compound & symmetry & case & measured & functional & B_0 [GPa] \\
\hline
Co2Ni3 & I4/mmm & - & - & PET-OMat-S (machine-learned potential) & 194 \\
La4PtZn2Pd & Pmm2 & - & - & PET-OMat-S (machine-learned potential) & 53 \\
Ag2CdS2 & P2_1/c & - & - & PET-OMAD-S (machine-learned potential) & 67 \\
SmPt2Zn2 & P4/mmm & - & - & r2SCAN & 111 \\
LuNiC2 & P4/nmm & same cell size and shape as ScNiC2 & - & PET-OMat-S (machine-learned potential) & 247 \\
Sc6O6SeS2 & P-31m & - & - & MACE-MPA-0 (machine-learned potential) & 128 \\
C4H11NO2Te & Pmn2_1 & - & - & rVV10 & 13 \\
Fr2KGaCl6 & Fm-3m & - & - & PBEsol & 20 \\
Ir8Li3ZnGe4 & I4/mmm & same cell size and shape as Co8Li3ZnGe4 & - & r2SCAN & 443 \\
WTiPt2 & Cmmm & - & - & EAM (force field) & 159 \\
InB3N4 & Cm & - & - & rev-vdW-DF2 & 144 \\
SnGeTe2 & P4/mmm & - & - & SevenNet-l3i5 (machine-learned potential) & 46 \\
TaTiN & P4/nmm & - & - & PBEsol & 212 \\
TiNb2In & P4_2/mmc & - & - & PBEsol & 150 \\
La4Sn3 & R-3 & - & - & PBEsol & 47 \\
Nb2WCo4Cu & Pmmm & - & - & PET-OMat-S (machine-learned potential) & 207 \\
NiAs-type aluminium arsenide & P6_3/mmc & - & bulk modulus 73 GPa (NiAs type, high-pressure phase, extrapolated to zero pressure, EDXD) & BLYP & 65 \\
Hf3TaAl2C2 & P-6m2 & - & - & PET-OMAD-S (machine-learned potential) & 139 \\
CaOsFeP2 & I-4m2 & - & - & PBEsol & 124 \\
AgTl5 & P4/mmm & - & - & r2SCAN & 35 \\
Ba2BiAsO6 & Fm-3m & - & - & LDA & 145 \\
Ag2HgSnSe3Te & Cm & - & - & PBEsol & 49 \\
Pd3Cd7 & Im-3m & - & - & SevenNet-l3i5 (machine-learned potential) & 65 \\
Fe8Zn & I4/mmm & - & - & PET-OMat-S (machine-learned potential) & 118 \\